Simulation summary

crystal, space group, system, functional, remark, result
ordered Ca₀.₅Sr₀.₅F₂, R-3m, "lutetium incorporated on the calcium sublattice, 1/4 substitution", GGA-PBE, doubtful, net spin moment of the cell 0.000 μB; largest spin moment on one atom 0.000 μB
SnSi4, C2/m, "Mg substituting for Si (site 4 of 4), 1 in 24", GGA-PBE, doubtful, net spin moment of the cell 0.394 μB; largest spin moment on one atom 0.039 μB
ordered In₀.₈Ga₀.₂P, Cm, "neutral indium antisite on the phosphorus site (site 1 of 5), cell size N_atoms = 30", r²SCAN+D4, doubtful, net spin moment of the cell 0.124 μB; largest spin moment on one atom 0.008 μB
GeSi₂N₄, P2₁/m, "vanadium incorporated on the germanium sublattice, 1/4 substitution", GGA-PBE, doubtful, net spin moment of the cell 1 μB
MnRbSb, P4/nmm, "neutral rubidium-site vacancy, -1.5% biaxial strain in the (001) plane of the ordered structure, 24-atom supercell", GGA-PBE, doubtful, net spin moment of the cell 0.002 μB; largest spin moment on one atom 4.079 μB
hexagonal Li3P, P63/mmc, "Si substituting for P, under +2% of biaxial strain in the (0001) plane, 1 in 18", HSE03, doubtful, net spin moment of the cell 1 μB
Sn₃N₄, P31c, "aluminum incorporated on the tin sublattice (site 1 of 2), 1/12 substitution", GGA-PBEsol, doubtful, net spin moment of the cell 0.500 μB; largest spin moment on one atom 0.089 μB
Na3OCl, Pm-3m, "S substituting for Cl, 1 in 8", r²SCAN, -, net spin moment of the cell 0.998 μB; largest spin moment on one atom 0.121 μB
LaAgO2, R-3m, "neutral O interstitial, 28-atom cell", GGA-PBE, -, net spin moment of the cell 2 μB; largest spin moment on one atom 0.645 μB
MnS, R-3m, "neutral interstitial boron atom, cell size N_atoms = 28", GGA-PBE, -, net spin moment of the cell 2.999 μB; largest spin moment on one atom 3.900 μB
defect chalcopyrite Al₂CdSe₄, -, "gold incorporated on the cadmium sublattice, 1/5 substitution", GGA-PBEsol, "doubtful: the moment doesn't fit the electron count, so bands are partly filled on this k-mesh", net spin moment of the cell 0.557 μB; largest spin moment on one atom 0.119 μB
TaPO₅, C2/c, "tin incorporated on the phosphorus sublattice, 1/4 substitution", GGA-PBE, -, net spin moment of the cell 1 μB; largest spin moment on one atom 0.833 μB
ordered Ga₀.₅Al₀.₅P, R3m, "neutral phosphorus-site vacancy (next to 3 Ga and 1 P), cell size N_atoms = 28", DFT-LDA, doubtful, net spin moment of the cell 0.001 μB; largest spin moment on one atom 0.000 μB
ordered Sc₀.₅In₀.₅N, P4/mmm, "titanium incorporated on the scandium sublattice, 1/8 substitution", GGA-PBE, doubtful, net spin moment of the cell 0.311 μB; largest spin moment on one atom 0.112 μB
ordered Ga₀.₄Al₀.₆As, Cm, "lead incorporated on the gallium sublattice (site 2 of 2), 1/6 substitution", PBEsol+D3(BJ), doubtful, net spin moment of the cell 0.000 μB; largest spin moment on one atom 0.000 μB
ordered In₀.₅Al₁.₅O₃, R3, "cerium incorporated on the aluminum sublattice (site 3 of 3), 1/12 substitution", PBE+D3(BJ), -, net spin moment of the cell 1 μB; largest spin moment on one atom 1.013 μB
Ga5AlPAs5, Pm, "neutral As-on-Ga antisite (site 5 of 5), 24-atom cell", GGA-PBE, doubtful, net spin moment of the cell 0.067 μB
GaLu₃O₆, R-3, "lead incorporated on the gallium sublattice (site 2 of 2), 1/4 substitution", r²SCAN+rVV10, -, net spin moment of the cell 1 μB; largest spin moment on one atom 0.159 μB
GaAlN2, P1, "C substituting for N (site 3 of 6), 1 in 12", r²SCAN, -, net spin moment of the cell 0.998 μB; largest spin moment on one atom 0.327 μB
ZnS, R3m, "antimony incorporated on the sulfur sublattice (site 1 of 3), 1/12 substitution", HSE, doubtful, net spin moment of the cell 0.000 μB; largest spin moment on one atom 0.000 μB
ordered InSe₀.₇₅S₀.₂₅, P3m1, "mercury incorporated on the indium sublattice (site 3 of 4), 1/16 substitution", DFT-LDA, "doubtful: the moment doesn't fit the electron count, so bands are partly filled on this k-mesh", net spin moment of the cell 0.555 μB; largest spin moment on one atom 0.033 μB
GeSc2Te4, -, "In substituting for Ge in a sheet, 1 in 4", DFT-LDA, doubtful, net spin moment of the cell 0.000 μB; largest spin moment on one atom 0.000 μB
marcasite-type RuSb₂, -, "copper incorporated on the ruthenium sublattice, 1/8 substitution", GGA-PBEsol, doubtful, net spin moment of the cell 0.000 μB; largest spin moment on one atom 0.000 μB
nevskite (BiSe), P-3m1, "neutral selenium antisite on the bismuth site (site 3 of 3), cell size N_atoms = 36", PBE+D3(BJ), doubtful, net spin moment of the cell 0.486 μB; largest spin moment on one atom 0.034 μB
HfSn₂GeN₄, Cm, "antimony incorporated on the tin sublattice (site 1 of 2), dopant: Sb, 12.5%", r²SCAN, "doubtful: the moment doesn't fit the electron count, so bands are partly filled on this k-mesh", net spin moment of the cell 0.704 μB; largest spin moment on one atom 0.057 μB
rock-salt CsF, -, "neutral cesium-site vacancy, cell size N_atoms = 32", GGA-PBEsol, -, net spin moment of the cell 0.972 μB; largest spin moment on one atom 0.073 μB
ScGaAl2N4, Pm, "neutral Al vacancy (site 2 of 2), 32-atom cell", r²SCAN, -, net spin moment of the cell 3 μB; largest spin moment on one atom 0.585 μB
Si₆CN₇, P3, far configuration, DFT-LDA, "doubtful: the moment doesn't fit the electron count, so bands are partly filled on this k-mesh", net spin moment of the cell 1.5 μB; largest spin moment on one atom 0.519 μB
SiC, P-6m2, "aluminum incorporated on the silicon sublattice (site 1 of 2), 1/18 substitution", DFT-LDA, doubtful, net spin moment of the cell 0.000 μB; largest spin moment on one atom 0.000 μB
MgZnSe2, R-3m, "Cu substituting for Zn, 1 in 7", GGA-PBEsol, -, net spin moment of the cell 0.974 μB; largest spin moment on one atom 0.273 μB
CdZnSe2, R3m, "Au substituting for Cd, 1 in 7", DFT-LDA, doubtful, net spin moment of the cell 0.003 μB; largest spin moment on one atom 0.001 μB
In₃P₂Sb, P3m1, "silicon incorporated on the antimony sublattice, 1/4 substitution", DFT-LDA, "doubtful: the moment doesn't fit the electron count, so bands are partly filled on this k-mesh", net spin moment of the cell 0.636 μB; largest spin moment on one atom 0.134 μB